{"formula": "Heusler Ni2NbGa", "sg": "Fm-3m", "case": "(331) surface, no spin", "xc": "r²SCAN+rVV10", "WF [eV]": 4.73}
{"formula": "Heusler Co2FeGe", "sg": "Fm-3m", "case": "(111) surface", "xc": "r2SCAN meta-GGA", "WF [eV]": 4.68}
{"formula": "(310)-oriented Y2InGe2 surface", "sg": "P4/mbm", "xc": "r2SCAN meta-GGA", "WF [eV]": 3.54}
{"formula": "YPd2Si2", "sg": "I4/mmm", "case": "(101) surface", "xc": "DFT (PBEsol)", "WF [eV]": 3.53}
{"formula": "(321)-oriented Os3Ge7 surface", "sg": "Im-3m", "xc": "r2SCAN meta-GGA", "WF [eV]": 4.55}
{"formula": "(100)-oriented Sc6Zr2N surface", "sg": "C2/c", "xc": "r2SCAN meta-GGA", "WF [eV]": 3.96}
{"formula": "(112)-oriented Er2Al surface", "sg": "Pnma", "xc": "r2SCAN meta-GGA", "WF [eV]": 3.38}
{"formula": "Nb3Mo7", "sg": "C2/m", "case": "(31-2) surface", "xc": "r²SCAN+rVV10", "WF [eV]": 4.59}